Formula & System & Theory & Remark & O 1s core-level binding energy (CLBE, from the surface's pre-adsorption vacuum level, aligned to one measured peak) [eV] & XPS chemical shift of O 1s from the substrate component [eV] \\
\hline
α-cristobalite SiO2(101) with 2.4 OSiMe3 and 2.4 OH per nm² & surface O atom (bonded to H and Si, and to Hf of the adsorbate; 3.3 Å below the adsorbate-free surface's top heavy atom) beside intact adsorbed HfBr4, coverage 0.61 per nm² & HSE06 ΔSCF on r2SCAN+rVV10 geometries & its lab check passed, but had no case like this; one of several forms of this termination & 538.80 & 1.57 \\